First-principles data

EAM (force field) gives ZrAuCuAl in F4̄3m, no. 216 an aggregate compressional wave velocity VP of 3.703 km s⁻¹, a polycrystalline transverse sound velocity of 1.158 km s⁻¹ and a Debye temperature ΘD from the average sound velocity of 150.6 K.
DFT (PBEsol) predicts that Cd₆SnO₈ in Fm3̄m, no. 225 has an aggregate compressional wave velocity VP of 5.014 km s⁻¹, a polycrystalline transverse sound velocity of 2.480 km s⁻¹ and a Debye temperature ΘD from the average sound velocity of 347.2 K.
DFT (PBEsol) gives YLuSbTe in C2/m, no. 12 an aggregate compressional wave velocity VP of 3.884 km s⁻¹, a polycrystalline transverse sound velocity of 2.185 km s⁻¹ and a Debye temperature ΘD from the average sound velocity of 239.5 K.
DFT (PBEsol) predicts that YScB₄ in Pmmm, no. 47 (1/1 SL) has an aggregate compressional wave velocity VP of 9.592 km s⁻¹, a polycrystalline transverse sound velocity of 6.194 km s⁻¹ and a Debye temperature ΘD from the average sound velocity of 913.8 K.
EAM (force field) gives Mo₆PtAg in Pm3̄, no. 200 an aggregate compressional wave velocity VP of 5.851 km s⁻¹, a polycrystalline transverse sound velocity of 3.133 km s⁻¹ and a Debye temperature ΘD from the average sound velocity of 411.0 K.
DFT (PBEsol) predicts that PtPN in P213 has an aggregate compressional wave velocity VP of 6.204 km s⁻¹, a polycrystalline transverse sound velocity of 3.520 km s⁻¹ and a Debye temperature ΘD from the average sound velocity of 507.7 K.
Tersoff (force field) predicts that Si₇C₅ in P31m, no. 157 has an aggregate compressional wave velocity VP of 15.60 km s⁻¹, a polycrystalline transverse sound velocity of 10.50 km s⁻¹ and a Debye temperature ΘD from the average sound velocity of 1510 K.
MACE-MPA-0 (machine-learned potential) gives HfFeIrZn in F4̄3m, no. 216 an aggregate compressional wave velocity VP of 4.333 km s⁻¹, a polycrystalline transverse sound velocity of 2.182 km s⁻¹ and a Debye temperature ΘD from the average sound velocity of 295.0 K.
DFT (PBEsol) gives GaInNAs in Pmn2₁, no. 31 an aggregate compressional wave velocity VP of 5.049 km s⁻¹, a polycrystalline transverse sound velocity of 2.744 km s⁻¹ and a Debye temperature ΘD from the average sound velocity of 343.9 K.
PET-OMAD-S (machine-learned potential) predicts that B20 RhSi in P213 has an aggregate compressional wave velocity VP of 6.287 km s⁻¹, a polycrystalline transverse sound velocity of 3.103 km s⁻¹ and a Debye temperature ΘD from the average sound velocity of 444.3 K.
DFT (PBEsol) predicts that coloradoite (mercuric telluride) has an aggregate compressional wave velocity VP of 2.785 km s⁻¹, a polycrystalline transverse sound velocity of 1.327 km s⁻¹ and a Debye temperature ΘD from the average sound velocity of 136.1 K. When it is measured, the longitudinal speed of sound is 2.76 km/s (298 K) and the Debye temperature is 142.8 K (from elastic constants, limit T to 0 K).
DFT (PBEsol) predicts that CuInSb in P2₁/m, no. 11 has an aggregate compressional wave velocity VP of 3.094 km s⁻¹, a polycrystalline transverse sound velocity of 1.264 km s⁻¹ and a Debye temperature ΘD from the average sound velocity of 153.3 K.
DFT (PBEsol) gives Mn6SSe2Te3 in Pm (remark: not the ground state) an aggregate compressional wave velocity VP of 3.171 km s⁻¹, a polycrystalline transverse sound velocity of 1.528 km s⁻¹ and a Debye temperature ΘD from the average sound velocity of 171.8 K.
PET-OMAD-S (machine-learned potential) predicts that 3C-SiC in F-43m has an aggregate compressional wave velocity VP of 11.73 km s⁻¹, a polycrystalline transverse sound velocity of 7.327 km s⁻¹ and a Debye temperature ΘD from the average sound velocity of 1103 K. In experiments on it, the longitudinal speed of sound is 11.2 km/s (cubic) and the Debye temperature is 1200 K (3C, quoted as acoustic-phonon Debye temperature, approximate). In experiments on SiC (phase not stated), the transverse speed of sound is 7700 m/s (ceramic, hot-pressed).
DFT (PBEsol) predicts that Mg₂SnGeAs₄ in I4̄, no. 82 has an aggregate compressional wave velocity VP of 4.443 km s⁻¹, a polycrystalline transverse sound velocity of 2.318 km s⁻¹ and a Debye temperature ΘD from the average sound velocity of 260.3 K.
DFT (PBEsol) predicts that Fe2InB2 in Cmmm (remark: not the ground state) has an aggregate compressional wave velocity VP of 5.860 km s⁻¹, a polycrystalline transverse sound velocity of 2.882 km s⁻¹ and a Debye temperature ΘD from the average sound velocity of 445.5 K.
DFT (r2SCAN) predicts that Al3GaN4 in P-43m has an aggregate compressional wave velocity VP of 9.656 km s⁻¹, a polycrystalline transverse sound velocity of 5.587 km s⁻¹ and a Debye temperature ΘD from the average sound velocity of 839.1 K.
DFT (PBEsol) predicts that La6Zn3Cd in Amm2 has an aggregate compressional wave velocity VP of 2.961 km s⁻¹, a polycrystalline transverse sound velocity of 1.748 km s⁻¹ and a Debye temperature ΘD from the average sound velocity of 191.2 K.
MACE-MPA-0 (machine-learned potential) gives Ba2RuGaO6 in Fm-3m (remark: not the ground state) an aggregate compressional wave velocity VP of 5.814 km s⁻¹, a polycrystalline transverse sound velocity of 3.174 km s⁻¹ and a Debye temperature ΘD from the average sound velocity of 445.4 K.
PET-OMat-S (machine-learned potential) predicts that V₃Mo₅ in Im3̄m, no. 229 has an aggregate compressional wave velocity VP of 6.053 km s⁻¹, a polycrystalline transverse sound velocity of 2.845 km s⁻¹ and a Debye temperature ΘD from the average sound velocity of 388.0 K.
DFT (LDA) predicts that MgNbRuIr in F4̄3m, no. 216 has an aggregate compressional wave velocity VP of 5.774 km s⁻¹, a polycrystalline transverse sound velocity of 3.097 km s⁻¹ and a Debye temperature ΘD from the average sound velocity of 419.0 K.
PET-OMAD-S (machine-learned potential) gives HfRu2Si in Fm-3m an aggregate compressional wave velocity VP of 5.740 km s⁻¹, a polycrystalline transverse sound velocity of 3.124 km s⁻¹ and a Debye temperature ΘD from the average sound velocity of 427.2 K.
HSE12 gives Ti₃GaB in Pm3̄m, no. 221 an aggregate compressional wave velocity VP of 7.873 km s⁻¹, a polycrystalline transverse sound velocity of 4.895 km s⁻¹ and a Debye temperature ΘD from the average sound velocity of 652.6 K.
PET-OMat-S (machine-learned potential) gives CoRu₇ in Fm3̄m, no. 225 an aggregate compressional wave velocity VP of 6.507 km s⁻¹, a polycrystalline transverse sound velocity of 3.736 km s⁻¹ and a Debye temperature ΘD from the average sound velocity of 519.6 K.
DFT (PBEsol) gives MnFe₂Ni₃ in P2/m, no. 10 an aggregate compressional wave velocity VP of 5.939 km s⁻¹, a polycrystalline transverse sound velocity of 3.397 km s⁻¹ and a Debye temperature ΘD from the average sound velocity of 509.0 K.
MACE-MPA-0 (machine-learned potential) predicts that CoRh₂In in Fm3̄m, no. 225 has an aggregate compressional wave velocity VP of 4.630 km s⁻¹, a polycrystalline transverse sound velocity of 1.880 km s⁻¹ and a Debye temperature ΘD from the average sound velocity of 256.7 K.
DFT (PBEsol) gives InAl₃P₄ in Pm, no. 6 an aggregate compressional wave velocity VP of 6.632 km s⁻¹, a polycrystalline transverse sound velocity of 3.627 km s⁻¹ and a Debye temperature ΘD from the average sound velocity of 432.5 K.
DFT (PBEsol) predicts that Ti₆Ga₂O in Fm3̄m, no. 225 has an aggregate compressional wave velocity VP of 6.314 km s⁻¹, a polycrystalline transverse sound velocity of 3.211 km s⁻¹ and a Debye temperature ΘD from the average sound velocity of 440.5 K.
DFT (PBEsol) predicts that Mg₂CdZnTe₃Se in Pmm2, no. 25 has an aggregate compressional wave velocity VP of 3.628 km s⁻¹, a polycrystalline transverse sound velocity of 1.779 km s⁻¹ and a Debye temperature ΘD from the average sound velocity of 190.8 K.
DFT (PBEsol) predicts that SrCaNi₂C₂ in Fmmm, no. 69 has an aggregate compressional wave velocity VP of 5.779 km s⁻¹, a polycrystalline transverse sound velocity of 3.017 km s⁻¹ and a Debye temperature ΘD from the average sound velocity of 395.5 K.
PET-OMat-S (machine-learned potential) gives SnCSi6 in Pmm2 an aggregate compressional wave velocity VP of 6.821 km s⁻¹, a polycrystalline transverse sound velocity of 3.898 km s⁻¹ and a Debye temperature ΘD from the average sound velocity of 485.5 K.
MACE-MPA-0 (machine-learned potential) gives ScFe₄Au in F4̄3m, no. 216 an aggregate compressional wave velocity VP of 5.177 km s⁻¹, a polycrystalline transverse sound velocity of 2.814 km s⁻¹ and a Debye temperature ΘD from the average sound velocity of 387.6 K.